Crystal; Symmetry; System; Theory; Remark; Result
AgGeInTe4; I-4; -; r2SCAN + SOC; The undoped crystal's own electrons and holes change the coefficient by 10 μV/K or more up to 10¹⁸ per cm³ at 900 K, and the second set's often at heavier doping and lower temperature too. Those values hang on the gap, and on giving electrons and holes the same relaxation time. r2SCAN usually makes a gap too narrow. HSE06 gives these bands a gap of 1.10 eV; "ratio of electrical conductivity to relaxation time at 600 K without doping 0.0034 ×10¹⁸ per Ω m s; ratio of electrical conductivity to relaxation time at 900 K without doping 0.076 ×10¹⁸ per Ω m s"
Ba2LaO6Ru; C2/m; -; r2SCAN meta-GGA; without LO-TO splitting; highest optical phonon frequency at Γ 741 cm⁻¹
Ca2MnN3; C2/c; at 300 K; r2SCAN meta-GGA; -; "cubic anharmonic force as a percentage of the harmonic force at classical thermal displacements 15; 4ph percentage of the scattering rate of heat-carrying modes 17; tunnelling contribution as a percentage of thermal conductivity 26"
La2O4Pt; Cmce; at 300 K; r2SCAN meta-GGA; -; "phonon thermal conductivity in the a direction inside one 100 nm grain 2.5 W/m-K; lattice thermal conductivity κL of an individual 100 nm crystallite along the b axis 7.0 W/m-K; lattice contribution to the thermal conductivity along c within one grain of size 100 nm 7.6 W/m-K"